DFT results

Cr2Ti7O17 (P-1, #2) | r²SCAN+U | volume 10.4 Å^3/atom
CsPb2CrBr8 (P-1) | r²SCAN+U+rVV10 | volume 33.0 Å^3/atom
KMgPuCl6 (P-31c, #163) | r²SCAN+rVV10 | volume 29.1 Å^3/atom
Hg2GeS4 (I-4, #82) | DFT-r2SCAN | volume 24.0 Å^3/atom
KFeIrP2 (I-4m2, #119) | DFT-r2SCAN | volume 19.7 Å^3/atom
Tl3Cr2HfSe6 (C2/m, #12) | DFT-r2SCAN | volume 24.8 Å^3/atom
MnPdTe4 (C2/m, #12) | r²SCAN+rVV10 | volume 25.4 Å^3/atom
CaAg2F8 (I422, #97) | DFT-r2SCAN | volume 14.5 Å^3/atom
Mg3TaPd12 (P4/mmm, #123) | DFT-r2SCAN | volume 15.2 Å^3/atom
Ca2RhIrO6 (C2/m, #12) | DFT-r2SCAN | volume 11.2 Å^3/atom
Na3Cr3MoO8 (C2/m) | r²SCAN+U | volume 11.2 Å^3/atom
La2Co2Ag (Cmmm, #65) | DFT-r2SCAN | volume 22.7 Å^3/atom
Cu6Au2Al (C2/m) | DFT-r2SCAN | volume 13.5 Å^3/atom
Na2LiBr3 (Immm, #71) | r²SCAN+rVV10 | volume 23.9 Å^3/atom
Cs2TlPaF8 (I-4m2) | DFT-r2SCAN | volume 21.3 Å^3/atom
K3IBrCl (P2_1/m, #11) | r²SCAN+rVV10 | volume 36.6 Å^3/atom
Li4ZrNbTe2O12 (P1) | DFT-r2SCAN | volume 10.7 Å^3/atom
Ni4AlGe3 (Cm, #8) | DFT-r2SCAN | volume 13.1 Å^3/atom
LaMgCuGe2 (I-4m2, #119) | DFT-r2SCAN | volume 20.0 Å^3/atom
CoPd8 (I4/mmm) | DFT-r2SCAN | volume 14.6 Å^3/atom
HfNi5 (F-43m, #216) | DFT-r2SCAN | volume 12.1 Å^3/atom
Tl4FeF6 (P4/mnc, #128) | r²SCAN+U | volume 20.0 Å^3/atom
KPu(SO4)2 (P-1, #2) | r²SCAN+U | volume 13.2 Å^3/atom
Zr3CoBi (P2_1/m, #11) | DFT-r2SCAN | volume 21.2 Å^3/atom
RbLi2YCl6 (R-3, #148) | r²SCAN+rVV10 | volume 28.5 Å^3/atom
ordered CaCu2Sn0.5Ge1.5 (P-4m2, #115) | DFT-r2SCAN | volume 18.1 Å^3/atom
LiCrVO4 (Imma, #74) | r²SCAN+U | volume 10.1 Å^3/atom
Tl6PoO6 (R-3, #148) | DFT-r2SCAN | volume 20.2 Å^3/atom
TiV3Se8 (R-3m, #166) | r²SCAN+rVV10 | volume 21.3 Å^3/atom
Cs2MgU2Se6 (C2/m, #12) | r²SCAN+rVV10 | volume 33.8 Å^3/atom
Mg2RhPd (P4/mmm, #123) | DFT-r2SCAN | volume 15.2 Å^3/atom
MnTiS4 (C2/m, #12) | r²SCAN+rVV10 | volume 18.7 Å^3/atom